1. amorphous HfO2 with 6.7 OH/nm², reaction O-[C3H9Si]* + InCp → O-In* + [C3H9Si]C5H5 (InCp = (cyclopentadienyl)indium) at a full inhibitor layer of (dimethylamino)trimethylsilane (bound by SiMe3(NMe2) + H* → SiC3H9* + C2H7N; 2.5 per nm²), slab cell with a surface area of 1.19 nm²: rev-vdW-DF2//r²SCAN+rVV10 (remark: not checked against measurements; a higher saddle may lie on the way; from a constrained structure, not a true saddle; one patch of a glass that a learned potential made) transition-state energy (relative to the separated reactants) 2.23 eV, activation barrier (from the adsorbed state) 2.76 eV